Calculated properties

We ran hybrid DFT (HSE06) on ZrTa3Pt2Ge4 [P-1] and found that its N(E) within ~0.4 eV of E_F is 0.278 states/eV per atom.

When CuInSnSe4 [Imma] is calculated with DFT (PBEsol), the N(E) within ~0.4 eV of E_F is 0.299 states/eV per atom.

We ran DFT (r2SCAN) on La4Y4SnGe3S2 [Amm2] and found that its N(E) within ~0.4 eV of E_F is 0.640 states/eV per atom.

We ran hybrid DFT (HSE06) on WRe3P6Sb2 [Cm] and found that its N(E) within ~0.4 eV of E_F is 0.234 states/eV per atom.

We ran WC on Ba2AgIn2O6 [C2/m] and found that its N(E) within ~0.4 eV of E_F is 0.211 states/eV per atom.

We ran HSE06+D3(BJ) on ZrPt3S4Se4 [P3m1] (at a pressure of 1 GPa) and found that its N(E) within ~0.4 eV of E_F is 0.076 states/eV per atom.

We ran OFR2 on Lu2Br5 [P21/m] (+3% uniaxial strain along [010]) (remark: doubtful: the average over energy may be far from the value at the Fermi level itself, and can even change the other way) and found that its N(E) within ~0.4 eV of E_F is 0.372 states/eV per atom.

When niobium ditelluride (NbTe2) [P-6m2] (under uniaxial strain of -1% in the [1-100] direction) is calculated with r2SCAN+D3(BJ), the N(E) within ~0.4 eV of E_F is 0.745 states/eV per atom, the strain energy E_s is 0.660 meV atom⁻¹ and the uniaxial stress σ (positive in tension) is -0.929 GPa.

We ran DFT (LDA) on Ir2NiCuAl2 [P4mm] and found that its N(E) within ~0.4 eV of E_F is 0.539 states/eV per atom.

When C10H6Br2AuI4N2 [P-1] is calculated with PBEsol+D3(BJ) (remark: doubtful: a missing or small moment may come from starting with too little spin, or none), the N(E) within ~0.4 eV of E_F is 0.112 states/eV per atom.

When SnSTe [Pm] (63% unlike-species pairs, Pm ordering) is calculated with rev-vdW-DF2 (remark: doubtful: a label or description may not fit the structure that was computed), the N(E) within ~0.4 eV of E_F is 0.319 states/eV per atom and the ΔE relative to the Aem2 configuration is -48.70 meV atom⁻¹.

We ran PBEsol+SOC on Mn4NO [I4_1md] (remark: not the ground state) and found that its N(E) within ~0.4 eV of E_F is 0.962 states/eV per atom, its largest single-site spin moment (m_max) is 2.496 μB and its largest magnitude of the atomic orbital moment μ_L is 0.016 μB.

We ran DFT (r2SCAN) on Ti3MoPd2 [P-3m1] (at a pressure of 12 GPa) and found that its N(E) within ~0.4 eV of E_F is 0.900 states/eV per atom.

When ZrCrP [Pnma] is calculated with DFT (LDA), the N(E) within ~0.4 eV of E_F is 0.869 states/eV per atom and the largest single-site spin moment (m_max) is 1.419 μB.

When Nb6V5Ni [Immm] is calculated with hybrid DFT (HSE06), the N(E) within ~0.4 eV of E_F is 0.852 states/eV per atom.

When Ti4CoCu8Al3 [P4/mmm] (at 12 GPa) is calculated with DFT (PBEsol), the N(E) within ~0.4 eV of E_F is 0.772 states/eV per atom, the near-E_F spin polarization is -11.16 % and the largest single-site spin moment (m_max) is 1.167 μB.

When C4N5Se3 [P-1] (under biaxial strain of -1% in the (001) plane) is calculated with rVV10 (remark: doubtful: the average over energy may be far from the value at the Fermi level itself, and can even change the other way), the N(E) within ~0.4 eV of E_F is 0.185 states/eV per atom.

We ran r2SCAN+rVV10 on Pd3Ni3Ag2AuIn6 [R3] and found that its N(E) within ~0.4 eV of E_F is 0.470 states/eV per atom.

When CoPdB2 [P2_1/c] (+2% axial strain along [010] at fixed cross-section) is calculated with DFT (r2SCAN), the N(E) within ~0.4 eV of E_F is 0.462 states/eV per atom.

When Fe6CoNi5 [P2/m] (at 9 GPa) is calculated with DFT (LDA), the N(E) within ~0.4 eV of E_F is 1.097 states/eV per atom, the near-E_F spin polarization is 0.96 % and the largest single-site spin moment (m_max) is 2.365 μB.

When CoPd2 [Cmcm] (up-down-up-down spin configuration) is calculated with DFT (LDA), the N(E) within ~0.4 eV of E_F is 1.808 states/eV per atom, the largest single-site spin moment (m_max) is 1.607 μB and the total energy relative to the calculation initialised with parallel magnetic moments is 242.5 meV per Co atom.

We ran hybrid DFT (HSE06) on InAl3As4 [Pmmm] and found that its N(E) within ~0.4 eV of E_F is 0.343 states/eV per atom.

When FeRuZn6 [Cmcm] is calculated with DFT (r2SCAN), the N(E) within ~0.4 eV of E_F is 0.275 states/eV per atom and the largest single-site spin moment (m_max) is 2.485 μB.

We ran DFT (PBEsol) on Ba2Ir3O8 [C2/m] (+2.4% equibiaxial strain in (001), other strain components zero) (remark: doubtful: the average over energy may be far from the value at the Fermi level itself, and can even change the other way) and found that its N(E) within ~0.4 eV of E_F is 0.473 states/eV per atom.

When Nb2RuTi3 [P6_3/mmc] is calculated with hybrid DFT (HSE06), the N(E) within ~0.4 eV of E_F is 0.578 states/eV per atom, the Hill shear modulus is 78.32 GPa, the polycrystalline Young's modulus (Hill) is 204.3 GPa, the C11 is 278.9 GPa, the C12 is 101.0 GPa and the C13 is 128.5 GPa.

We ran DFT (LDA) on AgAu3O4 [P-1] (46% unlike-species pairs, P-1 ordering) and found that its N(E) within ~0.4 eV of E_F is 0.274 states/eV per atom.

We ran DFT (PBEsol) on La4IrO7 [C2/m] (under uniaxial strain of -1.5% in the [010] direction) and found that its N(E) within ~0.4 eV of E_F is 0.166 states/eV per atom, its strain energy E_s is 2.852 meV atom⁻¹ and its uniaxial stress σ (positive in tension) is -3.872 GPa.

When Ti2Ta3Si4 [P2_1/c] (constrained to the Hf2Ta3Si4 lattice) is calculated with HSE12+SOC, the N(E) within ~0.4 eV of E_F is 0.307 states/eV per atom.

We ran MS1 on Ca3La6BC2Ga3 [C2/m] (constrained to the Ca3La6BC2Sn3 lattice) and found that its N(E) within ~0.4 eV of E_F is 0.934 states/eV per atom.

When Zr2FeIr [P4/mmm] (UUD spin structure) is calculated with rev-vdW-DF2+SOC, the N(E) within ~0.4 eV of E_F is 0.747 states/eV per atom, the largest single-site spin moment (m_max) is 1.186 μB and the largest magnitude of the atomic orbital moment μ_L is 0.022 μB.

We ran HISS on Sc2IrNi2Pt [C2/c] (+1.12% [001]/[010] shear strain) and found that its N(E) within ~0.4 eV of E_F is 0.547 states/eV per atom, its strain energy E_s is 0.450 meV atom⁻¹ and its shear stress τ is 0.849 GPa.

When Sr2Cu2BiSb [P-4m2] (on the lattice of Ca2Cu2BiSb) is calculated with DFT (PBEsol), the N(E) within ~0.4 eV of E_F is 0.075 states/eV per atom, the Hill shear modulus is 38.22 GPa, the polycrystalline Young's modulus (Hill) is 99.22 GPa, the C11 is 129.8 GPa, the C12 is 76.30 GPa and the C13 is 39.30 GPa.